{"formula": "Ga2AlV2", "sg": "#1", "xc": "LDA", "remark": "doubtful: it includes the strain energy of another functional's geometry", "energy relative to the composition-weighted average of V2Al3 and V2Ga3 in their C2/m forms [meV per atom]": -13.10}